{"formula": "hafnium copper silicide HfCuSi2", "sg": "P4/nmm", "case": "(1 0 2) facet", "xc": "r2SCAN meta-GGA", "electron work function [eV]": 4.50}
{"formula": "Fe-Co-Ga compound Fe8Co2Ga", "sg": "C2/m", "case": "(1 0 1) facet", "xc": "r2SCAN meta-GGA", "electron work function [eV]": 3.89}
{"formula": "CuZrGeAs (1 0 2) surface", "sg": "P4/nmm", "xc": "r2SCAN meta-GGA", "electron work function [eV]": 4.13}
{"formula": "full-Heusler VFe2Si (3 3 1) surface", "xc": "r2SCAN meta-GGA", "electron work function [eV]": 4.08}
{"formula": "copper iron sulfide Cu3FeS4", "sg": "I-42m", "case": "(1 0 2) facet", "xc": "r2SCAN meta-GGA", "electron work function [eV]": 6.04}
{"formula": "yttrium molybdenum silicide Y2Mo3Si4", "sg": "P21/c", "case": "(1 0 0) facet", "xc": "r2SCAN meta-GGA", "electron work function [eV]": 4.12}
{"formula": "praseodymium palladium arsenide PrPd2As2", "sg": "I4/mmm", "case": "(1 1 6) facet", "xc": "r2SCAN meta-GGA", "electron work function [eV]": 3.78}
{"formula": "Zr3GaN", "sg": "Cmcm", "case": "(011) surface", "xc": "r2SCAN meta-GGA", "electron work function [eV]": 3.60}